According to one-shot HSE06 on r²SCAN+rVV10 orbitals and geometries, a free-standing (100) film of 6 cation layers cut from polar orthorhombic (Pca21) ZrO2 (polar axis c, 1×2 cell, bare, doped with 1 Y for Zr and 1 interstitial H per 51 Å² cell, dopants in the second cation layer) (remark: the same calculation in r2SCAN+rVV10 missed its lab check; the doped film is only metastable; includes a move of the H to the surface; the doped film is only metastable with the dopants in the middle) has an Y seg. energy vs. mid-slab position (favourable when negative) of -1.153 eV per Y.
According to r²SCAN+rVV10, an unsupported 6-cation-layer (100) slab cleaved from ferroelectric o-HfO2 (Pca21) (polar axis c, 1×2 cell, bare, 1 Y for Hf and 1 interstitial H per 51 Å² cell, dopants in the outermost cation layer) (remark: this method missed its lab check; the doped film is only metastable; the doped film is only metastable with the dopants in the middle) has an Y seg. energy vs. mid-slab position (favourable when negative) of -1.843 eV per Y.
At the LDA on r²SCAN+rVV10 geometries level, a free-standing (0001) film of 6 cation layers cut from hexagonal (P-3m1) La2O3 (indexed on a 3.9 × 3.9 × 6.1 Å cell, 2×2 cell, bare, doped with 1 Y for La per 53 Å² cell, dopants in the second cation layer) (remark: the same calculation in r2SCAN+rVV10 missed its lab check) shows an Y seg. energy vs. mid-slab position (favourable when negative) of -0.216 eV per Y.
According to LDA on r²SCAN+rVV10 geometries, a slab model of the monoclinic Hf0.5Zr0.5O2 (-111) surface (P21/c, free-standing, 6 cation layers) (Hf and Zr in alternate planes, with 2 H2O taken up on each face, doped with 2 Y for Hf and 1 O vacancy per 44 Å² cell, dopants in the second cation layer at the face with the higher vacuum level before doping) (remark: the same calculation in r2SCAN+rVV10 missed its lab check) has an Y seg. energy vs. mid-slab position (favourable when negative) of -0.216 eV per Y.
According to r²SCAN+rVV10, a wurtzite AlN (10-10) slab model (space group P63mc, 6 cation layers, no substrate) (3x2 cell, bare film, Y-doped at 1 Al sites, cell area 92 Å², dopants at the surface cation sites) (remark: this method missed its lab check) has an Y seg. energy vs. mid-slab position (favourable when negative) of -2.350 eV per Y.